Task: estimate the MS2 result for normal spinel cobalt gallate (using the MnGa2O4 cell parameters).
Answer: conduction-band effective mass 0.27 mₑ

Q: What does mBJ give for Mg2SiO4 (space group Fd-3m) (-2.4% uniaxial strain along [110], other dimensions held)?
A: The conduction-band effective mass is 0.45 mₑ.

Q: What does DFT (PBEsol) give for LuScO3 (space group P3m1)?
A: The conduction-band effective mass is 0.98 mₑ.

When SiC (F-43m) is measured, the electron mass is 0.31 m_e (zincblende).
Task: estimate the PW91 result for 3C-SiC (space group F-43m).
Answer: conduction-band effective mass 0.29 mₑ